Formula	Space group	Method	Conduction-band effective mass [m_0]
HgCdSe2	Pmn21	r2SCAN+rVV10	0.03
Ag2SiSe3	P2_1/c	r²SCAN	0.19
ordered Hf0.875Ti0.125O2	P1	r²SCAN	21.00
weberite-type NbLa3O7	Pnma	r²SCAN	2.00
C20H13ClO3	P-1	r2SCAN+rVV10	11.00
Pb2CaBaCl8	Pmmm	r2SCAN+rVV10	0.45
Mn2Sb3O6Cl	P2/c	r2SCAN+U+rVV10	0.79
KPmSe2	R-3m	r2SCAN+rVV10	0.52
Mg11Ba6F34	P-1	r²SCAN	0.53
PdSrF5	C2/c	r²SCAN	3.50
CrFeLi4O6	P1	r2SCAN+U	9.30
PbTlNaCl6	P-31c	r2SCAN+rVV10	6.00
BiCa2H	P4/nmm	r²SCAN	0.49
PrPbO2Cl	P2_1/m	r²SCAN	1.10
CuBSeS	Cc	r²SCAN	0.45
AuNaSe2	P2_1/c	r²SCAN	1.10
RaMgBiH	P3m1	r2SCAN+rVV10	0.25
TbSmTl2S4	P2/m	r2SCAN+rVV10	1.00
KSrHgSb	F-43m	r2SCAN+rVV10	0.23
Cu3PO4F3	R3	r²SCAN	5.80
Bi3O4F	P2/c	r²SCAN	0.50
RbCe2CuS4	Cmcm	r2SCAN+rVV10	0.96
RhPdLa2O6	C2/m	r²SCAN	9.90
CaMg14VO16	P4/mmm	r2SCAN+U	0.37